Simulation summary

| formula | symmetry | functional | average distance between Rh and its 4 nearest neighbours [angstrom] |
|---|---|---|---|
| Rh3PtB4 | C222 | r2SCAN | 2.113 |